Computed values

Crystal	Symmetry	Case	Functional	Result
hafnium zirconium nitride Hf4ZrN5	#71	(010) face, 9.1-Å-thick slab	GGA-PBEsol	density of states within about 0.2 eV of the Fermi level 0.397 states/eV per atom
niobium tungsten silicide NbWSi4	#12	(100) face, 12.0-Å-thick slab	LDA	density of states within about 0.2 eV of the Fermi level 0.535 states/eV per atom
rutile IrO2(100)	-	11.4-Å-thick slab	LDA	density of states within about 0.2 eV of the Fermi level 0.821 states/eV per atom
ScCu2N2Cl	P-6m2	(11-20) surface, 9.5 Å film	r²SCAN	density of states within about 0.2 eV of the Fermi level 0.750 states/eV per atom
RuCoNiAl	F-43m	-	GGA-PBEsol	density of states within about 0.2 eV of the Fermi level 1.007 states/eV per atom; mean Fermi velocity 1.892 10⁵ m/s; spin polarisation near the Fermi level 12.36 %; largest spin moment on one atom 1.086 μB
TiNbC2	R-3m	-	GGA-PBE	density of states within about 0.2 eV of the Fermi level 0.319 states/eV per atom; mean Fermi velocity 6.087 10⁵ m/s
zirconium platinum germanide ZrPtGe2	#31	(100) face, 6.1-Å-thick slab	GGA-PBEsol	density of states within about 0.2 eV of the Fermi level 0.473 states/eV per atom
WMoGe2Si2(100)	#12	12.0-Å-thick slab	optB86b-vdW	density of states within about 0.2 eV of the Fermi level 0.543 states/eV per atom